Simulation summary

cesium lead hydride Cs2PbH4 (I4/mmm, tetragonal) by DFT (PBEsol) → shear modulus (Hill average) 9.44 GPa, Young's modulus (Hill average) 23.82 GPa, elastic constant C11 39.17 GPa, elastic constant C12 11.46 GPa, elastic constant C13 5.50 GPa, elastic constant C33 29.21 GPa
MgAl2GeN4 (I-42m) by PET-OMat-S (machine-learned potential) → shear modulus (Hill average) 101.2 GPa, Young's modulus (Hill average) 253.2 GPa, elastic constant C11 259.2 GPa, elastic constant C12 115.2 GPa, elastic constant C13 136.5 GPa, elastic constant C33 231.5 GPa
MgTaNi2 intermetallic (P4/mmm, tetragonal) by SevenNet-l3i5 (machine-learned potential) → shear modulus (Hill average) 34.59 GPa, Young's modulus (Hill average) 93.20 GPa, elastic constant C11 133.1 GPa, elastic constant C12 108.4 GPa, elastic constant C13 66.86 GPa, elastic constant C33 166.0 GPa
NaBGeO4 (I-4, tetragonal) by DFT (PBEsol) → shear modulus (Hill average) 46.97 GPa, Young's modulus (Hill average) 120.4 GPa, elastic constant C11 174.7 GPa, elastic constant C12 47.24 GPa, elastic constant C13 65.41 GPa
MnCo5Sb (P4/mmm) by DFT (PBEsol) → shear modulus (Hill average) 102.9 GPa, Young's modulus (Hill average) 261.9 GPa, elastic constant C11 292.9 GPa, elastic constant C12 126.2 GPa, elastic constant C13 149.4 GPa, elastic constant C33 291.3 GPa
B7N6As (R3m, rhombohedral) by PET-OMat-S (machine-learned potential) (remark: doubtful: the cell is unstable against strain in DFT) → shear modulus (Hill average) 80.66 GPa, Young's modulus (Hill average) 202.8 GPa, elastic constant C11 652.1 GPa, elastic constant C12 139.7 GPa, elastic constant C13 3.16 GPa, elastic constant C33 112.8 GPa
Zn3Hg2S3Te2 (R3m, rhombohedral) by Stillinger-Weber (force field) → shear modulus (Hill average) 26.93 GPa, Young's modulus (Hill average) 72.94 GPa, elastic constant C11 132.1 GPa, elastic constant C12 71.95 GPa, elastic constant C13 58.97 GPa, elastic constant C33 112.5 GPa
Zr2BC (Amm2, orthorhombic) by PET-MAD-S 1.6 (machine-learned potential) → shear modulus (Hill average) 128.5 GPa, Young's modulus (Hill average) 311.5 GPa, Poisson's ratio (Hill average) 0.212, longitudinal speed of sound in a polycrystal 7.218 km/s, transverse speed of sound in a polycrystal 4.363 km/s, elastic Debye temperature 616.7 K